- Hf5Si3 [P63/mcm], (0001) surface, ending in 2 Hf over Hf3Si3: r2SCAN work function 3.03 eV